DFT (r2SCAN) predicts that monoclinic Ba2 In1 Pd6 Sn1 (C2/m) has an enthalpy of formation of -0.61 eV per atom.
DFT (r2SCAN) gives monoclinic Cu2 Pd5 Ti5 (C2/m) an enthalpy of formation of -0.45 eV per atom.
DFT (r2SCAN) predicts that monoclinic Bi1 In2 Mg8 (C2/m) has an enthalpy of formation of -0.09 eV per atom.
DFT (r2SCAN) gives tetragonal Al2 Eu1 Ge1 Pt1 (I4mm) an enthalpy of formation of -0.94 eV per atom.
DFT (r2SCAN) predicts that orthorhombic In5 Mg1 Sn2 (Pbam) has an enthalpy of formation of 0.03 eV per atom.
DFT (r2SCAN) gives hexagonal Mg2 Ni3 Sn1 (P6_3/mmc) an enthalpy of formation of -0.22 eV per atom.
DFT (r2SCAN) predicts that monoclinic Hf1 Ni1 Zr1 (Cm) has an enthalpy of formation of -0.29 eV per atom.
r2SCAN+U gives NaPuSn2Cl8 (P-1) an enthalpy of formation of -1.70 eV per atom.
DFT (r2SCAN) gives monoclinic Cs1 F6 Rh1 Tl2 (P2_1/c) an enthalpy of formation of -2.15 eV per atom.
DFT (r2SCAN) predicts that Li20Si3P3S23Cl (Pm) has an enthalpy of formation of -1.18 eV per atom.
DFT (r2SCAN) predicts that rhombohedral Li2 Np1 O6 Zr1 (R3) has an enthalpy of formation of -3.02 eV per atom.
r2SCAN+rVV10 gives triclinic F1 Se4 Tc3 (P-1) an enthalpy of formation of -0.89 eV per atom.